Free holes in SnSO4 (space group P-1, triclinic) was studied in r2SCAN with spin–orbit coupling, where its highest power factor over relaxation time (300 K) equals 4.9 ×10¹⁰ W/(m K² s), its highest power factor over relaxation time (600 K) equals 12 ×10¹⁰ W/(m K² s) and its highest power factor over relaxation time (900 K) equals 20 ×10¹⁰ W/(m K² s).

Electron carriers in BaSiO3 (space group C2/c, monoclinic) was studied in HSE06 with spin–orbit coupling, where its highest power factor over relaxation time (300 K) equals 2.8 ×10¹⁰ W/(m K² s), its highest power factor over relaxation time (600 K) equals 7.9 ×10¹⁰ W/(m K² s) and its highest power factor over relaxation time (900 K) equals 14 ×10¹⁰ W/(m K² s).

Free holes in Ba2BiO4 (space group P1, triclinic) was studied in HSE06 with spin–orbit coupling, where its highest power factor over relaxation time (300 K) equals 8.3 ×10¹⁰ W/(m K² s), its highest power factor over relaxation time (600 K) equals 16 ×10¹⁰ W/(m K² s) and its highest power factor over relaxation time (900 K) equals 23 ×10¹⁰ W/(m K² s).

Within r2SCAN with spin–orbit coupling, free holes in Rb2P2S6 (space group Immm, orthorhombic) is found to have a highest power factor over relaxation time (300 K) of 14 ×10¹⁰ W/(m K² s), a highest power factor over relaxation time (600 K) of 25 ×10¹⁰ W/(m K² s) and a highest power factor over relaxation time (900 K) of 34 ×10¹⁰ W/(m K² s).

Within HSE06 with spin–orbit coupling, electrons in CdIn2S4 (space group Fd-3m) is found to have a highest power factor over relaxation time (300 K) of 1.5 ×10¹⁰ W/(m K² s), a highest power factor over relaxation time (600 K) of 4.2 ×10¹⁰ W/(m K² s) and a highest power factor over relaxation time (900 K) of 8.9 ×10¹⁰ W/(m K² s).

Within r2SCAN with spin–orbit coupling, electrons in Ag2GeTe2S (space group Cmc21) (remark: The undoped crystal's own electrons and holes change the coefficient by 10 μV/K or more up to 10¹⁹ per cm³ at 600 K and up to 10²⁰ at 900 K, and the second set's often at heavier doping and lower temperature too. Those values hang on the gap, and on giving electrons and holes the same relaxation time. r2SCAN usually makes a gap too narrow. HSE06 gives these bands a gap of 0.62 eV) is found to have a highest power factor over relaxation time (with a coefficient of at least 100 microvolt per K, 300 K) of 1.3 ×10¹⁰ W/(m K² s).

Within r2SCAN with spin–orbit coupling, electrons in ZnPtF6 (space group R-3) is found to have a highest power factor over relaxation time (300 K) of 20 ×10¹⁰ W/(m K² s), a highest power factor over relaxation time (600 K) of 35 ×10¹⁰ W/(m K² s) and a highest power factor over relaxation time (900 K) of 39 ×10¹⁰ W/(m K² s).

Electrons in Be2Sn2AsP3 (space group C2) was studied in r2SCAN with spin–orbit coupling (remark: The undoped crystal's own electrons and holes change the coefficient by 10 μV/K or more up to 10¹⁸ per cm³ at 900 K, and the second set's often at heavier doping and lower temperature too. Those values hang on the gap, and on giving electrons and holes the same relaxation time. r2SCAN usually makes a gap too narrow. HSE06 gives these bands a gap of 1.44 eV), where its highest power factor over relaxation time (300 K) equals 7.6 ×10¹⁰ W/(m K² s), its highest power factor over relaxation time (600 K) equals 30 ×10¹⁰ W/(m K² s) and its highest power factor over relaxation time (900 K) equals 66 ×10¹⁰ W/(m K² s).